Crystal; Symmetry; Case; Functional; Calculated band gap Eg [eV]
IrAgCu2; P4/mmm; at 2.5 GPa; DFT-PBEsol; 0.00
MgVI4; P2/m, no. 10; -; vdW-DF-cx; 0.99